α-cristobalite SiO2(101) with 4.9 single silanols per nm², reaction O-SiH2(NEt2)* + H2O → O-SiH(NEt2)(OH)* + H2 (co-reactant's ligand exchange; following O-H* + SiH2(NEt2)2 → O-SiH2(NEt2)* + HNEt2; the grafted Si is bonded to one O of the surface), 1.63 nm² cell
functional: HSE06-D3(BJ)//r2SCAN+rVV10
remark: r2SCAN+rVV10 missed its lab check on barriers; a higher saddle may lie on the way
reaction barrier with respect to the adsorbed initial state: 1.59 eV
E(TS) − E(separated reactants): 0.87 eV
backward activation energy from the adsorbed product complex: 1.43 eV